LiCaMgSiN3 (C2/m), (11-1) surface, ending in CaN over LiMg
functional: r2SCAN
outer atoms move out from slab middle (N): -0.02 Å
outer atoms move out from slab middle (Ca): 0.09 Å

monoclinic F$_2$NaO$_2$V (#4), hydrogen interstitial defect (H$_{i}$)
functional: HSE06
remark: further charges may be stable
transition level above valence band (+1/0): 2.61 eV
transition level below conduction band (+1/0): 1.25 eV

CsKZrS3 (C2/c), N on S's site, site 8f at 0.22 0.04 0.5
functional: r²SCAN+rVV10 with HSE06 band edges
unpaired electrons (charge +3): 0.00
unpaired electrons (charge +2): 1
unpaired electrons (charge +1): 0.00
unpaired electrons (charge 0): 1
unpaired electrons (charge -1): 0.00

orthorhombic C$_6$H$_4$Ag$_2$N$_8$ (#33), missing silver atom (V$_{Ag}$), site 4a: 0.15 0.79 0.39
functional: r²SCAN+rVV10 with HSE06 band edges
remark: further charges may be stable
zero phonon line (electron capture at charge 0): 1.47 eV
relaxation energy (electron capture at charge 0): 0.69 eV
mean phonon energy (electron capture at charge 0): 60 meV
classical barrier to nonradiative capture (electron capture at charge 0): 0.21 eV
emission peak if radiative (electron capture at charge 0): 0.77 eV
emission width at 300 K (electron capture at charge 0): 0.53 eV

cubic zinc monosulfide, hydrogen interstitial defect complexed with a hydrogen interstitial defect (H$_{i}$–H$_{i}$)
functional: r2SCAN
transition level above valence band (+2/0): 0.20 eV

monoclinic MnO$_{12}$V$_5$ (#5), (001) face, outermost layer O, subsurface O and O and, on the other side, outermost layer O, subsurface MnV$_2$O$_2$
functional: r2SCAN
mean surface energy: 1.05 J/m²
mean tensile surface stress averaged over directions: 0.6 N/m

hexagonal MoPZr (#189), (0001) face, outermost layer Mo$_3$P$_2$, subsurface Zr$_3$P and, on the other side, outermost layer Zr$_3$P, subsurface Mo$_3$P$_2$
functional: r2SCAN
mean surface energy: 2.68 J/m²
mean tensile surface stress averaged over directions: 2.7 N/m

Sb4Se3 (R-3m), (0001) surface, ending in Se over Sb and, on the other side, ending in Sb over Sb
functional: r²SCAN+rVV10
mean surface energy: 0.19 J/m²
cleavage energy: 23.9 meV/Å²
mean tensile surface stress averaged over directions: 0.6 N/m

monoclinic MnO$_6$Sr$_2$W (#14), (001) face, outermost layer 2 O, subsurface MnW, from the bulk band edges
functional: HSE06
ionization potential: 5.82 eV

NdPS (Pnma), Cl on S's site, site 4c at 0.48 0.25 0.69
functional: r²SCAN with HSE06 band edges
remark: 4f levels left out
transition level above valence band (+1/0): 0.75 eV
transition level below conduction band (+1/0): 0.02 eV

rhombohedral GeSbTe$_3$ (#148), (10$\bar{1}$4) face, outermost layer Te, subsurface Ge, from the bulk band edges
functional: r²SCAN+rVV10
ionization potential: 5.02 eV

monoclinic ordered Hf$_{0.5}$Zr$_{0.5}$O$_2$ (#7), lanthanum replacing zirconium complexed with tungsten replacing hafnium (La$_{Zr}$–W$_{Hf}$), alloy with ordered site occupancy
functional: PBE0
remark: some electrons of La_Zr–W_Hf(-4) may be the host's own; some electrons of La_Zr–W_Hf(-5) may be the host's own; La_Zr–W_Hf(-5) may not be converged
transition level above valence band (-4/-5): 5.89 eV

BaBPO5 (P3121), (10-10) surface, ending in half a plane of O over half a plane of O and BaP
functional: r2SCAN
outer atoms move out from slab middle (O): -0.14 Å

Ag2CdSiS4 (Pmn21), (010) surface, ending in Ag2S2 over SiS
functional: r2SCAN
tensile surface stress averaged over directions: 0.0 N/m

rock salt yttrium monoarsenide (#225), (100) face, outermost layer YAs, subsurface YAs
functional: r2SCAN
outer atoms move out from slab middle (Y): -0.10 Å
outer atoms move out from slab middle (As): 0.06 Å

tetragonal HKNa$_2$O$_2$ (#107), oxygen self-interstitial (O$_{i}$)
functional: DD-RSH-CAM
remark: further charges may be stable
transition level above valence band (0/-2): 4.32 eV
transition level below conduction band (0/-2): 1.82 eV

triclinic sodium metaphosphate (#2), nitrogen replacing oxygen (N$_{O}$), 2i site at (0.13, 0.91, 0.24)
functional: r²SCAN with HSE06 band edges
remark: further charges may be stable
zero phonon line (electron capture at charge 0): 4.60 eV
relaxation energy (electron capture at charge 0): 1.37 eV
mean phonon energy (electron capture at charge 0): 91 meV
lower bound on the Huang Rhys factor (electron capture at charge 0): 15.0
classical barrier to nonradiative capture (electron capture at charge 0): 1.92 eV
emission peak if radiative (electron capture at charge 0): 3.24 eV

rhombohedral AlCdSbTe (#160), chromium replacing aluminum (Cr$_{Al}$)
functional: r²SCAN+rVV10 with HSE06 band edges
unpaired electrons (charge +1): 2
unpaired electrons (charge 0): 3
unpaired electrons (charge -1): 4
unpaired electrons (charge -2): 5

orthorhombic molybdic anhydride (#33), antimony replacing molybdenum (Sb$_{Mo}$)
functional: r²SCAN with HSE06 band edges
transition level above valence band (+3/+2): 0.01 eV
transition level below conduction band (+3/+2): 3.07 eV

trigonal GaPt$_2$Te$_3$ (#164)
functional: r²SCAN+rVV10
layer electron affinity: 4.15 eV
layer thickness between outermost nuclei: 2.81 Å
layer strain when freed: -1.0 %
layer spacing in the crystal: 5.29 Å
shortest contact between layers: 3.43 Å

4H-carborundum, silicon on the carbon site complexed with an oxygen interstitial defect (Si$_{C}$–O$_{i}$)
functional: HSE06
binding energy (positive if they attract) (Fermi level at mid-gap): 0.64 eV
binding energy (positive if they attract) (Fermi level at the conduction band's bottom): 0.09 eV
binding energy (positive if they attract) (between neutral defects): 0.64 eV

rutile SnO2 (P42/mnm), Ga on Sn's site next to N on O's site
functional: HSE06
remark: Ga_Sn–N_O(+3) has rearranged away from the named sites
metastable transition level above valence band (+3/+2): 1.98 eV
metastable transition level below conduction band (+3/+2): 0.86 eV

rhombohedral Ga$_4$HgSb$_4$Te (#160), (01$\bar{1}$20) face, outermost layer Ga4HgSb4Te, subsurface Ga4HgSb4Te, from the bulk band edges
functional: HSE06
ionization potential: 4.93 eV

orthorhombic ordered In$_{0.5}$Al$_{0.5}$Cl$_2$ (#62), (210) face, outermost layer Cl, subsurface Cl and Cl
functional: r²SCAN+rVV10
outer atoms move out from slab middle (Cl): -0.32 Å